According to r²SCAN, a (101̄1) surface slab of MgZr₂ (about 14 Å thick, with In for the outermost Mg) has a work function of 3.82 eV.

At the r2SCAN0 level, substitutional Cd on the Zn site (Cd_Zn) in spinel zinc gallate (1 in 8) shows a computed widest gap near the Fermi level of 5.560 eV and a computed gap between filled and empty levels of 5.560 eV.

According to r²SCAN, a (001) surface slab of Cu₃Sn (about 10 Å thick, with Ti for the outermost Sn) has a work function of 3.71 eV.

At the HSE level, a (001) film of Co2PtNi2 (about 8 Å thick ({110} on the underlying tetragonal axes), with Pd for the outermost Co) shows a computed band gap of 0.00 eV.

At the HSE level, the (100) surface of MgLaRhGe2 (I-4m2) (6.2 Å film) shows a computed band gap of 0.00 eV.

According to r2SCAN+SOC, La₂SnSe₅ (Pbam) has a computed band gap of 0.00 eV. In experiments on La2SnSe5 (phase not stated), the optical gap is 1.65 eV.

According to r²SCAN, B2 cobalt aluminide (Pm3̄m) has a lattice constant a of 2.822 Å. In experiments on it, a = 2.85 Å (CsCl type).

At the AM05 level, delta-Pd₂Al₃ shows a density of states within about 0.4 eV of the Fermi level of 0.240 states/eV per atom.

According to SevenNet-0 (machine-learned potential), LaYAgAl (P4mm) has a formation energy of -0.36 eV per atom.

At the HSE level, a neutral W-on-Ta antisite (site 2 of 3) in Ta2NbW3 (Cmmm) (36-atom cell) shows a density of states within about 0.4 eV of the Fermi level of 0.599 states/eV per atom.

At the r2SCAN+D3(BJ)-ATM level, substitutional Zn on the Au site (Zn_Au) (next to 3 Au and 4 In) in Au₃In₄Bi₃ (P3m1) (1 in 9) shows a substitution energy of 0.21 eV.

According to LDA, a neutral Sn vacancy (V_Sn) (site 5 of 5) in ordered Sn₀.₅Ge₀.₄Si₀.₁ (Cm) (30-atom cell, from the pure elements) (remark: doubtful: it includes the strain energy of another functional's geometry) has a formation energy of 2.57 eV.

At the MACE-MPA-0 (machine-learned potential) level, Mg3Sc4Cu (P4/mmm) shows a bulk modulus of 52 GPa.

According to WC, the (110) surface of Co4PdAl5 (P4/mmm) (7.9 Å film) has a work function of 4.75 eV.

According to GGA-PBEsol, the (110) surface of Y2NiF8 (C2/m) (11.0 Å film) has a largest spin moment on one atom of 1.671 μB.

According to HSE, Ag2ClBr (Fmm2) has a lattice constant a of 11.77 Å, a lattice constant b of 12.42 Å, a lattice constant c of 7.192 Å, a density of 4.184 g/cm³, a mean distance to the nearest neighbour of 2.630 Å and a shortest distance between two atoms of 2.586 Å.